DFT results

We ran HSE06@PBE on a neutral indium-on-gallium antisite defect (In_Ga) (site 2 of 2) in indium gallium aluminum nitride (In₂GaAlN₄) [P3m1] (48-atom simulation cell) and found that its theoretical largest E_g near the Fermi energy is 1.175 eV and its theoretical occupied-unoccupied gap is 1.175 eV.

When tantalum niobium carbide (TaNbC₂) [P6̄m2] is calculated with DFT-PBEsol, the electronic DOS in a window of about ±0.2 eV centered on the Fermi energy is 0.422 states/eV per atom and the mean Fermi speed is 6.322 10⁵ m/s.

When Fe₃Ni₂ intermetallic [P4/mmm] is calculated with optB88-vdW, the electronic DOS in a window of about ±0.4 eV centered on the Fermi energy is 0.814 states/eV per atom, the spin polarization near E_F is -35.85 % and the highest spin moment of any atom is 2.654 μB. Experimentally, Fe0.6Ni0.4 (alloy, Fm-3m) has an ordered moment of 2.44 μB (polycrystal, for Fe, 298 K, disordered, neutron scattering).

We ran DFT-r2SCAN on MgGe₂O₅ [Cmcm] and found that its polycrystalline shear modulus in the Voigt-Reuss-Hill approximation is 81.78 GPa, its E_VRH is 214.2 GPa, its Voigt-Reuss-Hill Poisson ratio ν_VRH is 0.310, its v_L (polycrystal) is 7.783 km s⁻¹, its aggregate shear-wave velocity V_S is 4.085 km s⁻¹ and its Debye temperature from elastic constants is 619.8 K.